Within r²SCAN+rVV10, a RuSi(110) [P2$_1$3]/Si$_3$N$_4$(10-10) [P31c] junction is found to have an ideal work of separation of 2.45 J m-2, a closest atomic contact across the interface of 1.76 Å and an interface dipole of 1.05 eV.

a LaNbO$_4$(010) [C2/c]/Ta$_3$N$_5$(110) [Cmcm] junction was studied in r²SCAN+rVV10, where its ideal work of separation equals 1.42 J m-2, its closest atomic contact across the interface equals 2.06 Å and its interface dipole equals -1.02 eV.

the In$_2$O$_3$(110) (bixbyite type)–Pt(001) interface was studied in r²SCAN+rVV10 (remark: this method failed a lab check: a work of adhesion's change between two substrates), where its ideal work of separation equals 1.81 J m-2, its metal–substrate work of adhesion W$_a$ (not exceeding 2σ_metal) equals 1.81 J m-2 and its equilibrium contact angle equals 106 °.

Within r²SCAN+rVV10, a LaPt$_2$(111) [Fd-3m]/KLaTe$_2$(0001) [R-3m] junction (remark: this method failed a lab check: work of separation) is found to have an ideal work of separation of 0.93 J m-2.

an YOF(0001) [R-3m]/TiO$_2$(101) [I4$_1$/amd] junction was studied in r²SCAN+rVV10, where its ideal work of separation equals 0.63 J m-2, its closest atomic contact across the interface equals 2.02 Å and its interface dipole equals -0.94 eV.

Ni(001) on Y2Si2O7(110) (thortveitite structure) was studied in r²SCAN+rVV10 (remark: this method failed a lab check: a work of adhesion's change between two substrates), where its ideal work of separation equals 1.34 J m-2, its metal–substrate work of adhesion W$_a$ (not exceeding 2σ_metal) equals 1.34 J m-2 and its equilibrium contact angle equals 123 °.

a CoPt(100) [P4/mmm]/Ta(110) [Im-3m] junction was studied in r²SCAN+rVV10, where its ideal work of separation equals 5.63 J m-2, its closest atomic contact across the interface equals 2.60 Å and its contact potential equals -0.23 eV.

a Gd$_2$O$_3$(110) [Ia-3]/RbIO$_3$(11-20) [R3m] junction was studied in r²SCAN+rVV10, where its ideal work of separation equals 0.92 J m-2, its closest atomic contact across the interface equals 2.10 Å and its interface dipole equals -0.90 eV.

Within r²SCAN+rVV10, a WN(0001) [P-6m2]/Sn(101) [I4$_1$/amd] junction is found to have an ideal work of separation of 3.34 J m-2, a closest atomic contact across the interface of 2.82 Å and a contact potential of 1.09 eV.

the fluorite-type BaF$_2$(111)–Sb(0001) interface was studied in r²SCAN+rVV10 (remark: this method failed a lab check: a work of adhesion's change between two substrates), where its ideal work of separation equals 0.21 J m-2, its metal–substrate work of adhesion W$_a$ (not exceeding 2σ_metal) equals 0.21 J m-2 and its equilibrium contact angle equals 107 °.

Within r²SCAN+rVV10, P21/m TaSe3(001) on Pm-3m SrHg(110) is found to have an ideal work of separation of 1.43 J m-2, a closest atomic contact across the interface of 2.87 Å and a contact potential of 2.71 eV.

Within r²SCAN+rVV10, P63/mmc Nb2GaC(0001) on P63mc ZnO(10-10) (remark: this method failed a lab check: work of separation) is found to have an ideal work of separation of 3.19 J m-2.

a MoGe$_2$(001) [Pnma]/AuSn$_4$(110) [Ccce] junction was studied in r²SCAN+rVV10, where its ideal work of separation equals 2.48 J m-2, its closest atomic contact across the interface equals 2.53 Å and its contact potential equals -0.06 eV.

Within r²SCAN+rVV10, a CuAlTe$_2$(110) [I-42d]/CsAuCl$_3$(112) [I4/mmm] junction is found to have an ideal work of separation of 0.58 J m-2, a closest atomic contact across the interface of 2.15 Å and an interface dipole of -0.77 eV.

the B-terminated CuAl2-type W$_2$B(001)–La(001) interface was studied in r²SCAN+rVV10, where its ideal work of separation equals 3.02 J m-2, its metal–substrate work of adhesion W$_a$ (not exceeding 2σ_metal) equals 1.68 J m-2, its equilibrium contact angle equals 0 ° and its interfacial spacing d equals 1.74 Å.

a LiTa$_3$O$_8$(110) [C2/c]/Li$_2$Se(110) [Fm-3m] junction was studied in r²SCAN+rVV10, where its ideal work of separation equals 1.09 J m-2, its closest atomic contact across the interface equals 1.93 Å and its interface dipole equals 1.49 eV.

Within r²SCAN+rVV10, Pbca ZnSb(001) on P21/c Ba2TiO4(001) is found to have an ideal work of separation of 0.72 J m-2, a closest atomic contact across the interface of 2.00 Å and an interface dipole of 3.29 eV.

Within r²SCAN+rVV10, a LuMg(111) [Pm-3m]/Ta$_2$N(0001) [P-31m] junction is found to have an ideal work of separation of 3.56 J m-2, a closest atomic contact across the interface of 2.13 Å and a contact potential of -1.15 eV.

Within r²SCAN+rVV10, I-42d CuAlSe2(103) on I-42d CuInS2(103), fit 4 is found to have a work of separation W$_{sep}$ of 1.76 J m-2, a minimum atom–atom separation across the interface of 2.24 Å and an interface dipole of -0.10 eV.

Within r²SCAN+rVV10, Pnma HfSi(110) on Pnma Ca2Sn(001) (remark: this method failed a lab check: work of separation) is found to have an ideal work of separation of 1.71 J m-2.

Within r²SCAN+rVV10, the MnP-type NiSi(011)–Nb(110) interface (remark: this method failed its lab check) is found to have an ideal work of separation of 3.92 J m-2, a metal–substrate work of adhesion W$_a$ (not exceeding 2σ_metal) of 3.92 J m-2 and an equilibrium contact angle of 55 °.

a ScAs(100) [Fm-3m]/Nb$_5$N$_6$(0001) [P6$_3$/mcm] junction was studied in r²SCAN+rVV10, where its ideal work of separation equals 1.67 J m-2, its closest atomic contact across the interface equals 2.67 Å and its contact potential equals 0.88 eV.

a Pd(111) [Fm-3m]/SiTe$_2$(0001) [P-3m1] junction was studied in r²SCAN+rVV10, where its ideal work of separation equals 2.23 J m-2, its closest atomic contact across the interface equals 2.47 Å and its contact potential equals 0.26 eV.

Within r²SCAN+rVV10, a Fe$_2$B(001) [I4/mcm]/La$_2$SiO$_5$(100) [P2$_1$/c] junction (remark: this method failed a lab check: work of separation) is found to have an ideal work of separation of 1.39 J m-2.

Within r²SCAN+rVV10, a SiC$_2$N$_4$(110) [Pn-3m]/TlInS$_2$(0001) [P6$_3$/mmc] junction is found to have an ideal work of separation of 0.19 J m-2, a closest atomic contact across the interface of 2.41 Å and an interface dipole of 1.37 eV.

Within r²SCAN+rVV10, a CuSbS$_2$(100) [Pnma]/Na$_2$HgO$_2$(001) [I4/mmm] junction is found to have an ideal work of separation of 0.39 J m-2, a closest atomic contact across the interface of 2.00 Å and an interface dipole of 1.73 eV.

Within r²SCAN+rVV10, Pb(111) on W-ended W2B(001) (CuAl2 structure) is found to have an ideal work of separation of 2.44 J m-2, a metal–substrate work of adhesion W$_a$ (not exceeding 2σ_metal) of 0.93 J m-2, an equilibrium contact angle of 0 ° and an interfacial spacing d of 2.37 Å.

a BN(110) [F-43m]/InTaO$_4$(110) [P2/c] junction was studied in r²SCAN+rVV10, where its ideal work of separation equals 1.99 J m-2, its closest atomic contact across the interface equals 1.50 Å and its interface dipole equals 0.98 eV.

Within r²SCAN+rVV10, the tugarinovite-type MoO$_2$(010)–Au(001) interface is found to have an ideal work of separation of 0.57 J m-2, a metal–substrate work of adhesion W$_a$ (not exceeding 2σ_metal) of 0.57 J m-2, an equilibrium contact angle of 126 ° and an interfacial spacing d of 2.32 Å.

Within r²SCAN+rVV10, a Ga$_2$Se$_3$(010) [Cc]/BP(110) [F-43m] junction is found to have an ideal work of separation of 0.85 J m-2, a closest atomic contact across the interface of 2.05 Å and an interface dipole of -1.05 eV.

a Sc$_2$O$_3$(100) [Ia-3]/GaN(100) [F-43m] junction was studied in r²SCAN+rVV10, where its ideal work of separation equals 2.89 J m-2, its closest atomic contact across the interface equals 1.81 Å and its interface dipole equals -0.99 eV.

Within r²SCAN+rVV10, a Ti$_3$AlN(110) [Pm-3m]/Ti$_9$Se$_2$(010) [Pbam] junction is found to have an ideal work of separation of 3.22 J m-2, a closest atomic contact across the interface of 2.53 Å and a contact potential of -0.57 eV.